{"formula": "conversion of MoO((CH₃)₃CN) adsorbed on Mo(321) into surface-bound Mo((CH₃)₃CN) and one oxygen adatom", "xc": "r2SCAN+rVV10//rev-vdW-DF2", "remark": "the same calculation in rev-vdW-DF2 missed its lab check", "reaction barrier measured from the adsorbed reactant [eV]": 0.96}
{"formula": "reaction Ru(C2H5)Cp(CO)* → RuCp(CO)* + C2H5* on Ru(10-11)", "xc": "rev-vdW-DF2", "remark": "this method missed its lab check; a bond is so stretched that an adsorbate may be little more than its pieces; the barrier may be far too high, as the path may not begin at the reactant's lowest pose; the path may not begin at the reactant's pose", "reaction barrier measured from the adsorbed reactant [eV]": 0.98}